Calculated properties

crystal & case & theory & remark & change in Gibbs energy on reaction at 25 °C [kJ mol⁻¹] \\
\hline
the aqueous reaction H14N6Si4 (SMILES N[Si]1(N)N[SiH2]N[SiH2]N[SiH2]N1) + H2O → Si(OH)(NH2)2(NHSiH2NHSiH2NHSiH2NH2) & undissociated molecules at 1 mol/L in pure water, no explicit solvent & r2SCAN-D4/SMD//B3LYP-D4 & checked against only a few measurements & -25.4 \\
aqueous reaction H14N6Si4 (SMILES N[Si]1(N)N[SiH2]N[SiH2]N[SiH2]N1) + H3PO4 → Si(NH2)2(OP(O)(OH)2)(NHSiH2NHSiH2NHSiH2NH2) & purely implicit solvation in pure water, undissociated molecules at 1 M & r2SCAN-D4/SMD//B3LYP-D4 & checked against only a few measurements & -63.6 \\
the aqueous reaction C2H12O4Si4 (SMILES C[Si]1(C)O[SiH2]O[SiH2]O[SiH2]O1) + H2O → Si(OH)(CH3)2(OSiH2OSiH2OSiH2OH) & undissociated molecules at 1 mol/L in pure water, no explicit solvent & ωB97M-V/C-PCM//B3LYP-D4 & checked against only a few measurements & 27.4 \\
aqueous reaction with reactants H2O2 and Zr(OH)(OSiH3)3 and products Zr(OH)(OOH)(OSiH3)2 and SiH3(OH) & purely implicit solvation in pure water, undissociated molecules at 1 M & DLPNO-CCSD(T)/CBS//B3LYP-D4 plus ωB97M-V/SMD solvation & checked against only a few measurements & 10.7 \\